Computed values

Formula & Symmetry & System & measured & Method & Result \\
\hline
chalcopyrite copper indium diselenide & - & arsenic-for-indium substitution, doped with 10% arsenic & undoped CuInSe2 (chalcopyrite, I-42d): band gap 0.98 eV & DFT-HSE06 & calculated width of the largest electronic gap close to E$_F$ 0.914 eV; calculated energy of the lowest unoccupied state relative to the highest occupied state 0.914 eV \\
Cd1 Ge1 Na2 O4 & I-4 & neutral germanium vacancy, calculated in a cell of 40 atoms & - & DFT-HSE06 & calculated width of the largest electronic gap close to E$_F$ 2.664 eV; calculated energy of the lowest unoccupied state relative to the highest occupied state 2.664 eV; net spin magnetic moment per cell 4 μ_B; largest atomic spin magnetic moment 0.969 μ_B \\